SrGaAl (P6̄m2, no. 187) by r²SCAN => compression modulus 46 GPa
GeSiON₂ (P2₁, no. 4) by r²SCAN => compression modulus 104 GPa